| Compound | System | Functional | Remark | Result |
|---|---|---|---|---|
| amorphous InGaZnO4 with 6.9 OH per nm² | reaction O-AlCl2* + H2O → O-AlCl(OH)* + HCl (co-reactant's ligand exchange; following O-H* + AlCl3 → O-AlCl2* + HCl; the grafted Al is bonded to one O and one OH of the surface), 1.16 nm² cell | HSE06-D3(BJ)//r²SCAN+rVV10 | not checked against measurements; one patch of a glass that a learned potential made | adsorption energy before reaction (negative if bound) -0.84 eV; reaction energy (from the separated reactants to the separated products) 0.47 eV; reaction energy (from the separated reactants to the separated products, at the best site found) 0.35 eV; reaction energy (from the separated reactants to the adsorbed products, before desorption) -0.03 eV; desorption energy of the gaseous product 0.50 eV |
| reaction Ru(tmm)(CO)3* → Ru(tmm)(CO)2* + CO* on Ru(0001) precovered with 3.1 tmm per nm² | 1.59 nm² cell, tmm: trimethylenemethane | r²SCAN+rVV10//rev-vdW-DF2 | the same calculation in rev-vdW-DF2 missed its lab check on clean surfaces' barriers; getting through the layer probably has a higher barrier; it binds differently on the clean surface; the clean surface's value is doubtful | energy of the transition state less that on the clean surface, both relative to the gas 3.67 eV |
| dried amorphous SiO2 substrate with exposed, strained silicon sites and 1.4 × 10¹⁴ free OH groups per cm² | surface O atom (bonded to Si, and to B of the adsorbate; 0.9 Å below the adsorbate-free surface's top heavy atom) beside reacted BCl3 (split into BCl2 (on O) and Cl (on Si)), adsorption density 0.69 nm⁻² | HSE06 ΔSCF on r²SCAN+rVV10 geometries | its lab check passed, but had no case like this; one small patch, and a learned potential made the glass; the surface is metastable, as it has a lower form; other products may be lower | core-level O 1s binding energy (from the vacuum level of the adsorbate-free surface, calibrated to one measured line) 538.65 eV; core-level O 1s binding-energy shift (relative to the substrate's own line) 0.49 eV |
| non-crystalline HfO2 with 6.7 surface OH groups per square nanometer | inhibitor layer of pentanenitrile (bound by BuCN + H* → C5H10N*), simulation cell cross-section 1.19 nm² | optB88-vdW//r²SCAN+rVV10 | r2SCAN+rVV10 missed its lab check on layers' densities and losses; one patch of a glass that a learned potential made; this layer may not form | reaction energy per added molecule (from 0 to 0.8 per nm²) -1.28 eV; reaction energy per added molecule (from 0.8 to 1.7 per nm²) -1.46 eV; reaction energy per added molecule (from 1.7 to 2.5 per nm²) -1.33 eV; reaction energy per added molecule (from 2.5 to 3.3 per nm²) -1.39 eV; reaction energy per added molecule (from 3.3 to 4.2 per nm²) -0.80 eV |